| compound | space group | case | method | remark | result |
|---|---|---|---|---|---|
| orthorhombic LaAuS2 | Pbcm | substitutional Cl impurity at the S site (5-fold site), 1 of 16 replaced | HSE06 | - | energy of substitution 0.62 eV |
| monoclinic Y2ScC | C2/c | - | PBEsol | doubtful: it relaxed to a cell whose proportions differ from the given one's by over 8% | K_0 61 GPa |
| cubic PtAg3 | Pm-3m | - | vdW-DF2 | doubtful | electronic DOS in a window of about ±0.4 eV centered on the Fermi energy 0.274 states/eV per atom |
| Zr2VCN2 | Imm2 | (010) surface, 9.0 Å film | MACE-MPA-0 (machine-learned potential) | - | E_surf 1.55 J/m2 |
| monoclinic InGaAl4As6 | Pm | substitutional B impurity at the Al site (site 2 of 4), 1 of 16 replaced | r²SCAN | - | computed width of the largest electronic gap close to E_F 1.509 eV; computed E_LUMO − E_HOMO 1.509 eV |
| monoclinic Y3Ag2Si4 (010) | C2/m | thickness t = 6.3 Å | LDA | - | electronic DOS in a window of about ±0.2 eV centered on the Fermi energy 0.575 states/eV per atom |
| monoclinic Hg2Al7InSb8Te2 | Pm | - | PBEsol | - | electron band mass 0.06 m_e |
| monoclinic B2S2O9 | C2 | free-standing 2D crystal, 2L | r2SCAN+D3(BJ) | - | computed band gap 7.91 eV |
| monoclinic AlB5N6 (100) | C2 | thickness t = 4.0 Å | r2SCAN+rVV10 | - | E_vac − E_CBM 6.04 eV |
| monoclinic SnBi2As2S7 | Cm | - | LDA | doubtful: it includes the strain energy of another functional's geometry | E_mix (ref. SnBi4S7 and SnAs4S7, both Cm) -17.98 meV atom⁻¹ |
| monoclinic Hf2Zr2S5Te3 | Pm | free-standing 2D crystal, 1-layer | rVV10 | - | cleaving energy 0.36 J/m2 |
| monoclinic Co6AlAgCu6 | Pm | - | r²SCAN | - | net magnetic moment μ 0.78 μ_B/atom |